DFT results

| Compound | Case | Method | Remark | ΔE of ligand uptake [eV] |
|---|---|---|---|---|
| fluorinated bixbyite In2O3(111), with 3.4 F per nm² | reaction In* + F* + Al(CH3)3(g) → In(CH3)* + AlF(CH3)2(g) at a top In atom (originally bonded to 3 O and 3 F), 1.78 nm² cell | ωB97M-V//r²SCAN+rVV10 | not checked against measurements; a state may be metastable | -0.13 |
| fluorinated α-Al2O3(0001), with 10.2 F per nm² | reaction Al* + F* + SiH4(g) → AlH* + SiH3F(g) at a top Al atom (originally bonded to 3 F and 3 O), in a rebuilt form of the surface, 1.37 nm² cell | HSE06-D3(BJ)//r²SCAN+rVV10 | not checked against measurements; a state may be metastable; the starting site has a lower form; the surface has many rebuilt forms, and lower ones may exist | 0.64 |